Calculated properties

| Crystal | Symmetry | Case | Theory | Electron work function [eV] |
|---|---|---|---|---|
| rhombohedral Hf<sub>3</sub>Pt<sub>2</sub>C<sub>2</sub>(0001) surface | R-3m, No. 166 | - | r²SCAN | 4.16 |
| KSc12S16 | R-3m | (0001) surface | r²SCAN+rVV10 | 3.13 |